DFT results

We ran DFT (PBEsol) on the (001) surface of GeSiO4 (space group P21) (14.1 Å film) and found that its mean NN distance is 1.646 Å, its height difference between the highest and lowest nuclei in the film is 13.68 Å and its closest atom–atom distance is 1.619 Å.

When NiAl₃ (space group C2/m, #12) is calculated with PET-OMat-S (machine-learned potential), the ΔE_f is -0.24 eV atom⁻¹. As measured, NiAl3 (orthorhombic, Pnma) has a formation enthalpy of -36 kcal/mol (298 K).

We ran HSE06@PBE on Zn₂STe (11-20) (space group R3m, #160) (d_slab = 4.0 Å) and found that its calculated band-gap energy is 3.60 eV. As measured, bulk ZnS0.5Te0.5 (alloy) has a band gap of 2.36 eV.

We ran DFT (PBEsol) on Ni₂GeSi (100) (space group P2₁, #4) (d_slab = 4.6 Å) and found that its electronic DOS in a window of about ±0.2 eV centered on the Fermi energy is 0.416 states/eV per atom.

We ran DFT (PBE) on MgAl₂ (0001) (space group P-3m1, #164) (d_slab = 7.2 Å) and found that its electronic DOS in a window of about ±0.2 eV centered on the Fermi energy is 0.612 states/eV per atom.

When a neutral vacancy on the hafnium sublattice (VHf) (site 1 of 2) in Hf₃Ti₂N₅ (space group R-3m, #166) (40-atom cell, μ_i = μ_i(pure element)) is calculated with DFT (PBE) (remark: doubtful), the E_form is 2.10 eV.

We ran DFT-LDA on Ca₃Cu₂O₄Cl₂ (101) (space group I4/mmm, #139) (d_slab = 3.8 Å) and found that its electronic DOS in a window of about ±0.2 eV centered on the Fermi energy is 0.309 states/eV per atom.

We ran rev-vdW-DF2 on SnSb₂Te₄ (space group R-3m, #166) and found that its calculated E_LUMO − E_HOMO is 0.075 eV.

We ran DFT (PBEsol) on the (001) surface of NiFe (space group Pmma) (4.3 Å film) and found that its work function φ is 4.71 eV.

We ran HSE06@PBE on ZrSiO₄ (110) (space group I4₁/amd, #141) (d_slab = 4.7 Å) and found that its calculated minimum direct band gap is 5.907 eV.

When a neutral P-on-Sb antisite in In4P3Sb (space group I-42m) (32-atom cell, from the pure elements) is calculated with MACE-MPA-0 (machine-learned potential), the E_form is -0.24 eV.

When SnGe (space group R-3m, #166) is calculated with MACE-MPA-0 (machine-learned potential), the ΔE_f is 0.04 eV atom⁻¹.

We ran DFT (PBE) on a neutral phosphorus-on-aluminum antisite (PAl) (next to 3 N) in Al₃N₂P (space group P3m1, #156) (24-atom supercell) and found that its mean radial shift ⟨Δr⟩ of the defect's first neighbours (negative if inward) is 0.127 Å and its largest atomic shift in the host crystal is 0.462 Å.

When orthorhombic SrCuO₂ (001) (d_slab = 3.9 Å) is calculated with PBE+D3(BJ), the electron affinity χ is 3.77 eV.

When the (010) surface of PbSO3 (space group P21/m) (8.0 Å film) is calculated with HSE06@PBE, the electron affinity χ is 3.12 eV.

We ran PBE0 on Ga₃Al₂As₄Sb (space group Imm2, #44) and found that its calculated band-gap energy is 1.79 eV.